[r2SCAN] tetragonal CaMn2F6 [P42/mnm]: volume per atom = 13.9 Å^3/atom
[the study of adsorption in HSE06 (starting from r2SCAN's structures)] half-Heusler HfRhBi, (100) surface: DFT-HSE06 adsorption energy of atomic hydrogen = -0.28 eV, HSE06 adsorption energy of CO = -1.529 eV, HSE06-calculated ΔE_H* − ΔE_CO* = 1.25 eV
[HSE06] rhombohedral thallium bismuth diselenide [R-3m]: calculated E_gap = 0.60 eV
[r2SCAN, against HSE06's band edges] tetragonal Ca2LaAgF8 [I4/mmm], O atom occupying a F lattice site (OF): defect emission peak energy = 1.93 eV, classical carrier capture barrier ΔE_b = 0.58 eV
[r2SCAN] marcasite-type ruthenium ditelluride [Pnnm], (110) surface: surface energy σ = 1.15 J m-2
[r2SCAN] cubic ScRhSb [F-43m]: mass per unit volume = 7.21 g/cm3, decomposition energy ΔE_d (compound minus competing phases) = -100 meV per atom, cohesive energy = 5.04 eV atom⁻¹, Fermi-level density of states = 0.86 per eV per atom
[r2SCAN, against HSE06's band edges] Cd2GeAs4 [Pnma], interstitial H: defect donor level below the conduction band edge = 0.12 eV, deepest defect level measured from the nearest band edge = 0.12 eV, acceptor charge transition level referenced to the VBM = 0.55 eV, H⁺ interstitial formation energy at the valence band edge = 1.25 eV
[r2SCAN] orthorhombic Hf2B3 [Cmcm]: mass per unit volume = 11.67 g/cm3, decomposition energy ΔE_d (compound minus competing phases) = 7 meV per atom, cohesive energy = 7.21 eV atom⁻¹, Fermi-level density of states = 0.23 per eV per atom